First-principles data

crystal; case; theory; remark; result
a-SiO2 carrying 1.4 free OH nm⁻²; ligand transfer O* + SF4 → O-SF3* + F*, which hands F to a top Si atom (originally bonded to 4 O), 1.45 nm² cell; transition-state theory on HSE06-D3(BJ)//r2SCAN+rVV10; "not checked against measurements; one patch of a glass that a learned potential made; the site is in a strained three-membered ring; the surface is metastable, as it has a lower form"; "log10 of the rate per vacant site in s⁻¹ for barrier crossing from the gas phase, 1 Torr and 150 °C -3.4; log10 of the rate per vacant site in s⁻¹ for barrier crossing from the gas phase, 1 Torr and 250 °C -2.7; log10 of the rate per vacant site in s⁻¹ for barrier crossing from the gas phase, 1 Torr and 350 °C -2.2; log10 k_ads→TS (s⁻¹) at 150 °C, adsorbed state as reactant 3.1; log10 k_ads→TS (s⁻¹) at 250 °C, adsorbed state as reactant 4.6; log10 k_ads→TS (s⁻¹) at 350 °C, adsorbed state as reactant 5.7"
hydrogen-passivated Si(100)-2×1 surface with one H bonded to each dimer Si atom; reaction Si-H* + SiH3(NSi2H6) → Si-SiH3* + disilazane (ligand exchange on a hydrogen-ended surface), 1.18 nm² cell; transition-state theory on r2SCAN+rVV10; not checked against measurements; "base-10 logarithm of the forward reaction rate (s⁻¹ per vacant site) for the gaseous reactant at 1 Torr and 100 °C -18.1; base-10 logarithm of the forward reaction rate (s⁻¹ per vacant site) for the gaseous reactant at 1 Torr and 200 °C -14.3; base-10 logarithm of the forward reaction rate (s⁻¹ per vacant site) for the gaseous reactant at 1 Torr and 300 °C -11.7; base-10 logarithm of the forward reaction rate (s⁻¹ per vacant site) for the gaseous reactant at 1 Torr and 400 °C -9.9; log10 surface reaction rate constant (s⁻¹, from the adsorbed state, 100 °C) -11.2; log10 surface reaction rate constant (s⁻¹, from the adsorbed state, 200 °C) -6.3"
β-Si3N4(0001) surface with 6.0 OH groups and 6.0 NH groups per nm²; etch step (*N)2(*NH)Si(OH) + HF(g) → (*N)2SiF(OH)···*NH2 (HF adding across the Si-N back bond (to *NH), with a neighbouring group of the surface as the proton's relay), 1.50 nm² cell; transition-state theory on rev-vdW-DF2//r2SCAN+rVV10; "r2SCAN+rVV10 missed its lab check on barriers; the surface is metastable, as it has a lower form"; "base-10 logarithm of the reaction rate in s⁻¹ per unoccupied site, starting from the gaseous reactant at 1 Torr and 25 °C -8.2; base-10 logarithm of the reaction rate in s⁻¹ per unoccupied site, starting from the gaseous reactant at 1 Torr and 250 °C -3.7; base-10 logarithm of the reaction rate in s⁻¹ per unoccupied site, starting from the gaseous reactant at 1 Torr and 600 °C -1.3; log10 of the elementary-step rate constant in s⁻¹ from the adsorbed state at T = 25 °C -6.1; log10 of the elementary-step rate constant in s⁻¹ from the adsorbed state at T = 250 °C 1.8; log10 of the elementary-step rate constant in s⁻¹ from the adsorbed state at T = 600 °C 6.0"
H-passivated Ge(110); "reaction SiH2Cl2(g) + H* → SiH2Cl* + HCl(g) (exchange with a surface group; the two bonds swap partners) at a surface Ge atom, 1.36 nm² cell"; transition-state theory on HSE06-D3(BJ)//r2SCAN+rVV10; not checked against measurements; "log₁₀ of the rate of crossing the barrier from the gas, per free site, in s⁻¹, at p = 1 Torr and T = 300 °C -13.5; log₁₀ of the rate of crossing the barrier from the gas, per free site, in s⁻¹, at p = 1 Torr and T = 400 °C -11.2; log₁₀ of the rate of crossing the barrier from the gas, per free site, in s⁻¹, at p = 1 Torr and T = 500 °C -9.4; log10 k_ads→TS (k in s⁻¹) at 300 °C -5.7; log10 k_ads→TS (k in s⁻¹) at 400 °C -3.0; log10 k_ads→TS (k in s⁻¹) at 500 °C -1.0"
Si(001)-(2×1):Cl with a single Ge atom directly beneath the reaction site; reaction H(g) + Cl* → HCl(g) (abstraction by a radical) at a surface Si atom, 2.36 nm² cell; transition-state theory on HSE06-D3(BJ)//r2SCAN+rVV10; r2SCAN+rVV10 missed its lab check on barriers; "log₁₀ of the rate of crossing the barrier from the gas, per free site, in s⁻¹, at p = 1 Torr and T = 400 °C 3.2; log₁₀ of the rate of crossing the barrier from the gas, per free site, in s⁻¹, at p = 1 Torr and T = 600 °C 3.9; log₁₀ of the rate of crossing the barrier from the gas, per free site, in s⁻¹, at p = 1 Torr and T = 800 °C 4.3; log₁₀ of the rate of crossing the barrier from the gas, per free site, in s⁻¹, at p = 1 Torr and T = 1000 °C 4.6"
bare amorphous HfO2; etch step SOCl2(g) → Cl (on 1 Hf) + SOCl (on 1 Hf and 1 O) (SOCl2 breaking its S-Cl bond), 1.19 nm² cell; transition-state theory on RPBE//r2SCAN+rVV10; "not checked against measurements; one patch of a glass that a learned potential made"; "log10 of the rate per vacant site in s⁻¹ for barrier crossing from the gas phase, 1 Torr and 600 °C -1.3; log10 k_ads→TS (s⁻¹) at 25 °C, adsorbed state as reactant 3.8; log10 k_ads→TS (s⁻¹) at 250 °C, adsorbed state as reactant 7.3; log10 k_ads→TS (s⁻¹) at 600 °C, adsorbed state as reactant 9.2"
clean (111) surface of aluminum; etch step NF3(g) → F (on 1 Al) + NF2 (on 2 Al) (NF3 breaking its N-F bond), 1.10 nm² cell; transition-state theory on RPBE//r2SCAN+rVV10; not checked against measurements; "log10 of the rate per vacant site in s⁻¹ for barrier crossing from the gas phase, 1 Torr and 25 °C 0.6; log10 of the rate per vacant site in s⁻¹ for barrier crossing from the gas phase, 1 Torr and 250 °C 1.9; log10 of the rate per vacant site in s⁻¹ for barrier crossing from the gas phase, 1 Torr and 600 °C 2.8"